AlGa3N4 (space group P3m1, No. 156), under uniaxial strain of -1.6% in the [0001] direction
functional: PET-MAD-S 1.6 (machine-learned potential)
strain energy Es: 2.966 meV per atom
longitudinal stress in uniaxial tension (+) or compression (−): -5.398 GPa

Au2Se4SiZn (space group Pmn21, No. 31), under uniaxial strain of -1% in the [001] direction
functional: PBEsol
strain energy Es: 0.404 meV per atom
longitudinal stress in uniaxial tension (+) or compression (−): -0.519 GPa

Au4Br8Li3Na (space group R-3m, No. 166), under biaxial strain of +2.4% in the (0001) plane, other dimensions fixed
functional: r²SCAN
strain energy Es: 2.651 meV per atom
half-trace of the in-plane stress tensor (compression negative): 0.629 GPa

C6H6N4O2 (space group P-1), +1% biaxial strain in the (100) plane
functional: rVV10
strain energy Es: 0.164 meV per atom
half-trace of the in-plane stress tensor (compression negative): 0.527 GPa

As3Ga2In3Sb2 (space group I-4m2, No. 119), under uniaxial strain of -0.8% in the [100] direction
functional: PBEsol
strain energy Es: 0.431 meV per atom
longitudinal stress in uniaxial tension (+) or compression (−): -0.589 GPa

Co3Pd5 (space group P4/mmm, No. 123), under biaxial strain of +3% in the (001) plane, other dimensions fixed
functional: MEAM (force field)
strain energy Es: 37.77 meV per atom
half-trace of the in-plane stress tensor (compression negative): 13.82 GPa

Mo5Ta2 (space group R-3m, No. 166), +1% equibiaxial strain in (10-10)
functional: PET-OMat-S (machine-learned potential)
strain energy Es: 3.603 meV per atom
half-trace of the in-plane stress tensor (compression negative): 3.485 GPa

As2Cd2Sr (space group P-3m1, No. 164), under uniaxial strain of -0.8% in the [0001] direction
functional: r²SCAN
strain energy Es: 0.529 meV per atom
longitudinal stress in uniaxial tension (+) or compression (−): -0.614 GPa

Mo2SeTe7W2 (space group Cm, No. 8), +2% equibiaxial strain in (100)
functional: rev-vdW-DF2
remark: doubtful: two programs disagree under rev-vdW-DF2
strain energy Es: 9.195 meV per atom

brookite TiO2 (space group Pbca), -1.5% biaxial strain in the (001) plane
functional: CHGNet 0.3.0 (machine-learned potential)
strain energy Es: 3.578 meV per atom
half-trace of the in-plane stress tensor (compression negative): -3.487 GPa

Ba2BiLi2Sb (space group Imma, No. 74), -1% equibiaxial strain in (001)
functional: PBEsol
strain energy Es: 1.340 meV per atom
half-trace of the in-plane stress tensor (compression negative): -0.632 GPa

Se5TeTi2Zr (space group P3m1, No. 156), +1.5% equibiaxial strain in (0001)
functional: rev-vdW-DF2
strain energy Es: 3.326 meV per atom
half-trace of the in-plane stress tensor (compression negative): 1.562 GPa

C6H2Ga2Cl2O4 (space group P-1, No. 2), under uniaxial strain of -0.8% in the [100] direction
functional: r2SCAN+D3(BJ)
strain energy Es: 0.004 meV per atom
longitudinal stress in uniaxial tension (+) or compression (−): -0.020 GPa

orthorhombic BaO3Si, under biaxial strain of -3.6% in the (100) plane, other dimensions fixed
functional: rigid-ion Morse (force field)
strain energy Es: 13.64 meV per atom
half-trace of the in-plane stress tensor (compression negative): -3.984 GPa

TaNb2Co8Al (space group R3m), +0.5% uniaxial strain along [0001]
functional: MACE-MPA-0 (machine-learned potential)
strain energy Es: 0.196 meV per atom
longitudinal stress in uniaxial tension (+) or compression (−): 1.001 GPa

O2Si (space group P6322, No. 182), under uniaxial strain of -1.6% in the [0001] direction
functional: non-SCC DFTB (tight binding)
strain energy Es: 2.674 meV per atom
longitudinal stress in uniaxial tension (+) or compression (−): -3.595 GPa

Ni3Ti2V (space group R-3m, No. 166), +2% axial strain along [1-100] at fixed cross-section
functional: PET-MAD-S 1.6 (machine-learned potential)
strain energy Es: 4.512 meV per atom
longitudinal stress in uniaxial tension (+) or compression (−): 5.598 GPa

CuFeIr6 (space group P4/mmm, No. 123), under uniaxial strain of -1.2% in the [110] direction
functional: PET-OMat-S (machine-learned potential)
strain energy Es: 2.316 meV per atom
longitudinal stress in uniaxial tension (+) or compression (−): -4.713 GPa

In6WO12 (space group R-3), +3.6% uniaxial strain along [0001], other dimensions held
functional: r²SCAN
strain energy Es: 12.30 meV per atom
longitudinal stress in uniaxial tension (+) or compression (−): 8.810 GPa

β-BBO (B2BaO4), under uniaxial strain of +1% in the [0001] direction
functional: r²SCAN
strain energy Es: 0.202 meV per atom
longitudinal stress in uniaxial tension (+) or compression (−): 0.461 GPa

titanite-type CaGe2O5 (space group C2/c, No. 15), shear strain of +5.4% between the [100] and [010] directions
functional: PET-MAD-S 1.6 (machine-learned potential)
strain energy Es: 6.001 meV per atom
shear stress component: 3.141 GPa